DFT results

MgTiWP₃O₁₂ in #9 by r²SCAN+U → unsigned quadrupole coupling constant (QCC) of Ti 50.8 MHz, Ti NQR frequency ν_NQR (highest line) 10.7 MHz, principal EFG component Vzz at the W site -24.2 ×10²¹ V/m², quadrupole asymmetry parameter for tungsten 0.88
Ba₃Si₂P₄ in #15 by r²SCAN + spin-orbit coupling → r²SCAN energy gap with spin-orbit interaction 0.87 eV
SiS in #36 by r²SCAN+rVV10 → average electron effective mass 0.32 m_0
MoNaF₆ in #12 by r²SCAN+U → energy above hull (E_hull) 0.0 meV atom⁻¹, density 2.91 g/cm³